DFT results

Task: estimate the HSE06@PBE result for Ga1 In1 Te5(100) surface in I-4 (11.9-Å-thick slab).
Answer: theoretical smallest valence-to-conduction band gap at the same k-point 1.672 eV

Task: estimate the DFT (PBEsol) result for cubic Ba2YTaO6.
Answer: V/N 15 Å³/atom

Q: What does DFT (PBE) give for a neutral Rh vacancy in ZnRh2O4 in Fd-3m (56-atom cell)?
A: The theoretical width of the largest electronic gap close to EF is 0.404 eV and the theoretical HOMO-LUMO energy gap ΔEHL is 0.017 eV.
In the lab, undoped ZnRh2O4 (spinel, Fd-3m) shows a band gap of 2.2 eV (approximate).

Q: What does DFT (PBE) give for Cr1 Cu1 S2(11-20) surface in R3m (3.5-Å-thick slab)?
A: The vacuum work function is 4.8 eV.